DFT results

Fe2CoMn (R3m) (-0.5% isotropic strain within the (0001) plane) was studied in PBEsol (remark: doubtful), where its calculated band gap Eg equals 0.00 eV.
Within PBE+D3(BJ), Al6AsP2Sb3 (Cm) is found to have a calculated band gap Eg of 0.37 eV.
Within AM05, ScAl2N3 (P63mc) is found to have a calculated band gap Eg of 3.20 eV.
ZrPt2Se6 (P-3m1) (-2% uniaxial deformation along [1-100]) was studied in PBE+D3(BJ), where its calculated band gap Eg equals 0.00 eV.
NbCu (P-6m2) was studied in LDA, where its calculated band gap Eg equals 0.00 eV.
H4MgZnO4 (C2/m) was studied in PBE+D3(BJ), where its calculated band gap Eg equals 3.04 eV.
Within PBEsol, CsKMgSe2 (P-4m2) is found to have a calculated band gap Eg of 1.49 eV.
TiLuSc2O6 (R32) was studied in PBE (remark: doubtful: the gap is so narrow that the bands may be crossed or inverted), where its calculated band gap Eg equals 0.05 eV.
Within PBE, osbornite (TiN) (-2% isotropic strain within the (110) plane) is found to have a calculated band gap Eg of 0.00 eV. Experiment gives unstrained TiN (rock-salt (B1), Fm-3m) a band gap of 0 eV (a metal, no gap).
S (P3121) was studied in PBE (remark: doubtful: it relaxed to a cell whose proportions differ from the given one's by over 8%), where its calculated band gap Eg equals 2.25 eV. Measurements on S (Fddd) find a band gap of 2.5 eV.
Within HSE06, a 2D slab of RuFeBr6 (remark: doubtful) is found to have a calculated band gap Eg of 0.00 eV.
spinel Co3S4 (+0.75% isotropic strain within the (110) plane) was studied in PBE, where its calculated band gap Eg equals 0.00 eV.
Within optB88-vdW, LaIrSi3 (I4mm) (-1% isotropic strain within the (001) plane) is found to have a calculated band gap Eg of 0.00 eV. Experiment gives unstrained LaIrSi3 (I4mm) a band gap of 0 eV (a metal, no gap).
Within r2SCAN+rVV10, ordered ReTe1.75S0.25 (Cm) is found to have a calculated band gap Eg of 0.00 eV.
YGaAl4N6 (Cm) (+0.5% biaxial strain in the (001) plane) was studied in PBE0@PBE, where its calculated band gap Eg equals 4.60 eV.
Within GFN1-xTB (tight binding), a 2D slab of ZrPtS2Se2 (remark: doubtful: this method may have relaxed the cell to another structure than the given one) is found to have a calculated band gap Eg of 0.55 eV.